{"compound": "tetragonal Rh2NiAl3", "space_group": "P4/mmm", "method": "GGA-PBEsol", "E_form [eV/atom]": -0.94}
{"compound": "orthorhombic Ta2NbW5", "space_group": "Pmm2", "method": "DFT-LDA", "remark": "doubtful: it includes the strain energy of another functional's geometry", "E_form [eV/atom]": 0.11}
{"compound": "monoclinic Ca2SiSe2S2", "space_group": "Cc", "method": "r²SCAN+D3(BJ)", "remark": "doubtful: it includes the strain energy of another functional's geometry", "E_form [eV/atom]": -1.69}
{"compound": "tetragonal MgMoNi2C", "space_group": "P4/mmm", "method": "DFT-LDA", "E_form [eV/atom]": 0.05}
{"compound": "tetragonal V2AgPd5", "space_group": "I4/mmm", "method": "vdW-DF2", "remark": "not the ground state", "E_form [eV/atom]": -0.09}
{"compound": "A15 V3Au", "method": "WC", "remark": "doubtful: it includes the strain energy of another functional's geometry", "E_form [eV/atom]": -0.07}
{"compound": "Sc3Os3Ge2Si", "space_group": "P-62m", "method": "HSE", "remark": "doubtful: it includes the strain energy of another functional's geometry", "E_form [eV/atom]": -0.92}
{"compound": "tetragonal TiTa2Ru", "space_group": "I4/mmm", "method": "r²SCAN", "E_form [eV/atom]": -0.37}
{"compound": "cubic barium lutetium tantalate (Ba2LuTaO6)", "space_group": "Fm-3m", "method": "rSCAN", "E_form [eV/atom]": -3.47}
{"compound": "hexagonal ZnAl3", "space_group": "P-6m2", "method": "GGA-PBEsol", "E_form [eV/atom]": 0.05}
{"compound": "Ca4Te3O", "space_group": "Pm-3m", "method": "DFT-LDA", "E_form [eV/atom]": -1.67}
{"compound": "trigonal Ge3S2Se4", "space_group": "P-3m1", "method": "optB88-vdW", "remark": "doubtful: it includes the strain energy of another functional's geometry", "E_form [eV/atom]": -0.21}